First-principles data

## GeH₄ adsorbed on silicon (100)-(2×1) terminated with one H per dimer atom, coverage 0.85 per nm², intact
r2SCAN+rVV10 results
nearest nonbonded approach of adsorbate Ge to surface H: 3.03 Å
largest Ge-H bond length change upon adsorption: 0.006 Å